{"formula": "Zn₂Pt₃Mo", "sg": "P4/mmm", "xc": "HSEsol", "mean density of states in a window of roughly ±0.4 eV centred on E_F [states/eV per atom]": 0.338}